DFT results

compound & space group & case & theory & remark & static permittivity \\
\hline
ordered Cs$_{0.5}$K$_{0.25}$Rb$_{0.25}$CaSb & #107 & -0.5% [100] uniaxial strain & DFT-PBEsol & - & 12.2 \\
barium strontium calcium sulfide Ba$_{3}$SrCa$_{2}$S$_{6}$ & #8 & - & DFT-r2SCAN & - & 12.4 \\
orthorhombic zirconium molybdate & - & - & DFT-r2SCAN & - & 11.8 \\
strontium zinc fluoride SrZn$_{2}$F$_{6}$ & #12 & (001)-plane biaxial strain: -2.4% & DFT-r2SCAN & - & 7.5 \\
YInCO & #186 & - & DFT-r2SCAN & - & 20.0 \\
ordered In$_{0.25}$Al$_{0.75}$P & #25 & - & DFT-r2SCAN & - & 10.2 \\
Sc2GaAl2N5 & R-3m & - & DFT-PBEsol & - & 38.4 \\
ZnCdS2 & I-42d & - & DFT-r2SCAN & - & 9.0 \\
CaTl2I4 & C2/m & at 1 GPa & DFT-r2SCAN & - & 12.1 \\
potassium sodium indium chloride KNa$_{2}$InCl$_{6}$ & #148 & - & DFT-PBEsol & - & 6.2 \\
Na2YBiO4 & P2/m & at 2.5 GPa & DFT-r2SCAN & doubtful: two programs disagree under PBEsol & 50.8 \\
Tl$_{6}$AsPO$_{8}$ & #143 & - & DFT-PBEsol & - & 13.7 \\
magnesium cadmium telluride Mg$_{2}$CdTe$_{3}$ & #9 & - & DFT-r2SCAN & - & 8.2 \\
cesium indium scandium sulfide Cs$_{2}$InScS$_{4}$ & #164 & - & DFT-r2SCAN & - & 13.3 \\
scandium zinc tin oxide Sc$_{2}$ZnSnO$_{6}$ & #146 & +2% [0001] uniaxial strain & DFT-r2SCAN & - & 17.6 \\
HfGeO4 & I41/amd & - & DFT-PBEsol & - & 13.8 \\